[r²SCAN] Pb₃Cl₄Br₂ in No. 164: Voigt–Reuss–Hill shear modulus = 10.32 GPa, Hill-averaged Young's modulus = 28.28 GPa, elastic stiffness c11 = 52.63 GPa, elastic stiffness c12 = 28.72 GPa, elastic stiffness c13 = 33.15 GPa
[MACE-MPA-0 (machine-learned potential)] TiFe2Ga in P4/mmm: Voigt–Reuss–Hill shear modulus = 84.46 GPa, Hill-averaged Young's modulus = 215.8 GPa, elastic stiffness c11 = 294.6 GPa, elastic stiffness c12 = 97.72 GPa, elastic stiffness c13 = 130.6 GPa, elastic stiffness c33 = 177.1 GPa
[GGA-PBEsol] MnRu₂In₃ in No. 123: Voigt–Reuss–Hill shear modulus = 63.68 GPa, Hill-averaged Young's modulus = 166.7 GPa, elastic stiffness c11 = 191.6 GPa, elastic stiffness c12 = 107.7 GPa, elastic stiffness c13 = 128.9 GPa, elastic stiffness c33 = 198.5 GPa
[PBEsol+D3(BJ)] kesterite-type Cu₂HgSnSe₄: Voigt–Reuss–Hill shear modulus = 16.41 GPa, Hill-averaged Young's modulus = 45.48 GPa, elastic stiffness c11 = 77.54 GPa, elastic stiffness c12 = 61.27 GPa, elastic stiffness c13 = 60.21 GPa, elastic stiffness c33 = 80.10 GPa